Compound & Case & Theory & Remark & Net s spin on the atom (in its PAW sphere) [electrons] & Net p spin on the atom (in its PAW sphere) [electrons] & Net d spin on the atom (in its PAW sphere) [electrons] \\
\hline
amorphous InGaZnO4 of low density (5.24 g/cm³) & In atom (neighbours O at 2.09, 2.10, 2.10, 2.14 and 2.23 Å; nearest metal Zn at 2.93 Å; 3.35 Å from the defect) at interstitial H (charge 0; as H on metal; nearest metals Zn at 1.8 Å, Ga at 3.1 Å, Zn at 3.2 Å, In at 3.2 Å and In at 3.3 Å) & LAK on r²SCAN geometries & a learned potential made the glass; this form is never the stable one in HSE06 & -0.001 & -0.001 & 0.000 \\